DFT results

aluminum arsenide (AlAs), point defect Si_As; DD-RSH-CAM; nearest-neighbor Si-Al distance (charge state 0) 2.42 angstrom; silicon displacement from the lattice site in the 0 charge state 0.06 angstrom
monoclinic YAl3N4 (space group Cm), point defect Si_N, ordered compound, not a random alloy, Wyckoff site 2a, 4 × Al at d_avg = 2.02 Å; HSE06 hybrid DFT (remark: this charge state isn't settled); nearest-neighbor Si-Al distance (charge state 0) 2.43 angstrom; silicon displacement from the lattice site in the 0 charge state 0.24 angstrom; nearest-neighbor Si-Al distance (charge state -1) 2.38 angstrom; silicon displacement from the lattice site in the -1 charge state 0.17 angstrom